First-principles data

β-Si3N4(0001) surface with OH and NH densities of 6.0 and 6.0 nm⁻², respectively, reaction O-[C3H9Si]* + Hf(NMe2)4 → O-Hf(NMe2)3* + [C3H9Si]NMe2 (Hf(NMe2)4 = tetrakis(dimethylamido)hafnium) at a full inhibitor layer of (dimethylamino)trimethylsilane (bound by SiMe3(NMe2) + H* → SiC3H9* + C2H7N; 2.0 per nm²), less one molecule per cell,, A = 1.50 nm² per cell | r2SCAN+rVV10 (remark: not checked against measurements; the separated products may be too high; the slab has a lower form) | reaction energy (from the separated reactants to the separated products): -0.65 eV
surface reaction CH2C(O)CC(C)O* + O* ⟶ CHC(O)CC(C)O* + OH* on the Mo(321) slab | r2SCAN+rVV10//rev-vdW-DF2 (remark: not checked against measurements) | reaction energy (each species adsorbed separately): 0.20 eV
the reaction Ti(CH3)(NH2)Cl3* + H* → Ti(NH2)Cl3* + CH4* on N/Ti-terminated TiN(100) | r2SCAN+rVV10//rev-vdW-DF2 (remark: this method puts whole depositions too far uphill) | reaction energy (each species adsorbed separately): -1.30 eV
SiH3CH3* dissociation to CH3* + SiH3* over the Ru/Si-terminated CsCl-type RuSi(110) slab | optB88-vdW//rev-vdW-DF2 (remark: not checked against measurements) | reaction energy (each species adsorbed separately): 0.63 eV
the reaction AlH(Cp)* → Al(Cp)* + H* on Al-terminated θ-CuAl2(001) | optB88-vdW//rev-vdW-DF2 (remark: this method puts whole depositions too far uphill) | reaction energy (each species adsorbed separately): 0.23 eV
otherwise hydrogen-covered 4H-SiC(0001), reaction C2H2(g) → C2H2* (addition to dangling bonds; one C atom bonds to each site) at two neighbouring top atoms (bare Si and bare Si), A = 0.98 nm² per surface cell | ωB97M-V//r2SCAN+rVV10 (remark: not checked against measurements; its electronic state is in doubt) | reaction energy (from the separated reactants to the product): -4.74 eV
the reaction Ru(acac)3* + O* → Ru(acac)2* + CH3C(O)2CHC(CH3)O* on Ru(0001), acac: acetylacetonate | RPBE//rev-vdW-DF2 (remark: this method puts whole depositions too far uphill; an adsorbed state has a lower form, perhaps behind a barrier) | reaction energy (each species adsorbed separately): 0.27 eV
amorphous Al2O3 with 7.2 OH/nm², reaction MoCl5 → MoCl4* + Cl* at a full inhibitor layer of hexanethiol (bound by HexSH + OH* → C6H13S* + H2O; 4.5 per nm²), A = 1.11 nm² per cell | HSE06-D3(BJ)//r2SCAN+rVV10 (remark: not checked against measurements; a surface atom is drawn up, over an unknown barrier; one patch of a glass that a learned potential made; the slab has a lower form) | reaction energy (from the separated reactants to the adsorbed products): 0.51 eV